| crystal | symmetry | system | functional | remark | result |
|---|---|---|---|---|---|
| (01-12)-oriented La<sub>2</sub>MgAl<sub>3</sub> surface | No. 166 | - | r2SCAN+rVV10 | - | WF 3.07 eV |
| (10-11)-oriented Rh<sub>4</sub>AlGe<sub>3</sub> surface | No. 146 | - | r2SCAN meta-GGA | - | γ<sub>surf</sub> 1.31 J m⁻² |
| TiNb7Ga24 | P4/mmm | - | r2SCAN meta-GGA | - | shear modulus 99 GPa; Young's modulus 238 GPa |
| V<sub>2</sub>Cu<sub>3</sub>Sb<sub>4</sub> | No. 194 | spin polarisation off | r2SCAN meta-GGA | - | average volume per atom 18.4 Å3/atom |
| Mg<sub>8</sub>Hg<sub>3</sub>PtS<sub>12</sub> | No. 1 | spin polarisation off | r2SCAN meta-GGA | - | average volume per atom 22.7 Å3/atom |
| Na<sub>2</sub>CuAl<sub>7</sub> | No. 99 | - | r2SCAN+rVV10 | - | shear modulus 38 GPa; Young's modulus 94 GPa |
| (110)-oriented CsCl-type OsAl surface | - | - | r2SCAN meta-GGA | - | γ<sub>surf</sub> 2.65 J m⁻² |
| Zn4TeSe3 | P-43m | - | the study of doping limits (r2SCAN+rVV10, against HSE06's band edges) | - | upper limit of the Fermi level under n-type doping, measured down from the CBM -0.092 eV; E<sub>F</sub> − E<sub>V</sub> at the p-type doping limit -0.36 eV |
| ZnSnBi2 | I-42d | (102) surface | r2SCAN+rVV10 | - | WF 4.29 eV |
| La<sub>7</sub>Ag<sub>8</sub>RhO<sub>16</sub> | No. 166 | - | B3LYP | - | computed bandgap 3.44 eV |
| Ti<sub>3</sub>TaC<sub>4</sub> | No. 221 | - | r2SCAN meta-GGA | - | ρ 7.44 g/cm³; energy relative to the most stable decomposition products 0 meV atom⁻¹; E<sub>coh</sub> per atom 7.51 eV per atom; DOS at E<sub>F</sub> 0.21 per eV per atom |
| Cu2BeSiTe4 | I-42m | - | r2SCAN+rVV10 | - | ρ 5.64 g/cm³; energy relative to the most stable decomposition products 33 meV atom⁻¹; E<sub>coh</sub> per atom 3.52 eV per atom |
| CrFeP | No. 62 | - | r2SCAN meta-GGA | - | computed bandgap 0.57 eV |
| Ni<sub>15</sub>Zn<sub>4</sub>Al | No. 123 | - | r2SCAN meta-GGA | - | formation energy -0.17 eV per atom |
| CuZr<sub>12</sub>Sn<sub>3</sub>O<sub>32</sub> | No. 217 | - | HSE06 hybrid DFT | - | computed bandgap 2.08 eV |
| Er<sub>3</sub>O<sub>2</sub>F<sub>5</sub> | No. 62 | - | r2SCAN+rVV10 | 4f levels left out | computed bandgap 6.40 eV |
| half-Heusler LiMgBi | - | - | r2SCAN+rVV10 | - | bulk modulus B 36 GPa |
| ScZrBi | No. 139 | - | r2SCAN+rVV10 | - | shear modulus 36 GPa; Young's modulus 95 GPa |
| Ti3GeO8 | Immm | - | HSE06 hybrid DFT | - | average volume per atom 10.1 Å3/atom |
| Ba<sub>7</sub>BiRu<sub>16</sub>O<sub>48</sub> | No. 157 | - | r2SCAN meta-GGA | the magnetic order is undecided | net magnetization 0.01 μB/atom |
| Th5Ge4Se | Immm | (105) surface | r2SCAN+rVV10 | - | WF 3.51 eV |
| FeB-type hafnium monosilicide | No. 62 | dilute Bi solute | DFT (PBEsol) | - | solution energy of Bi 2.37 eV; dissolution energy of bismuth at saturation 2.37 eV; Bi-induced volume change per dopant atom 14.2 Å3 |
| pyrochlore calcium pyrotantalate | - | - | r2SCAN+rVV10 | - | ρ 6.53 g/cm³; energy relative to the most stable decomposition products 16 meV atom⁻¹; E<sub>coh</sub> per atom 7.09 eV per atom |
| Zr<sub>2</sub>Te | No. 62 | - | r2SCAN meta-GGA | - | shear modulus 53 GPa; Young's modulus 137 GPa |